DFT results

Formula  Space group  Method  Result
Fe₂ZnLaO₆  No. 6  r2SCAN+U  electron mass (at 2° from [101]) 0.28 m_e; electron mass (along [10−1]) 1.1 m_e; electron mass (along b) 1.2 m_e
Cs₂CrCl₅·4H₂O  No. 15  r2SCAN+U  electron mass (at 16° from the normal to the bc plane) 6.3 m_e; electron mass (along b) 17 m_e